Simulation summary

compound & case & theory & remark & polar displacement in the film's middle as a share of the bulk's (along the bulk's direction) [%] & polar displacement of the cations relative to the anions in the film's middle (in-plane magnitude) [Å] & polar displacement of the cations relative to the anions in the film's middle (toward the positive face) [Å] \\
\hline
isolated slab with 8 metal-atom layers built from bulk ferroelectric Pca21 HfO$_{2}$ in the (011) orientation & c as polar axis, F⁻ bound to the positive polar surface and F on O sites of the negative one, areal density 2 per 37 Å² each & r2SCAN+rVV10 & not checked against measurements; it may have no barrier to the lower form; only metastable & 190 & 0.375 & 0.396 \\
isolated slab with 4 metal-atom layers built from bulk ferroelectric Pca21 ZrO$_{2}$ in the (111) orientation & P$_{s}$ along c, 1×2 surface mesh, O²⁻ added to and removed from the positive and negative faces respectively, 1 each per 92 Å² cell & r2SCAN+rVV10 & not checked against measurements & 100 & 0.225 & 0.180 \\
isolated slab with 8 metal-atom layers built from bulk ferroelectric Pca21 Hf$_{0.5}$Zr$_{0.5}$O$_{2}$ in the (011) orientation & polar axis c, Hf and Zr in alternate planes, at -1.5% biaxial strain, with 1 × (OH⁻ added on the positive face and H⁺ added on the negative face) per 36 Å² cell & r2SCAN+rVV10 & not checked against measurements & 105 & 0.214 & 0.226 \\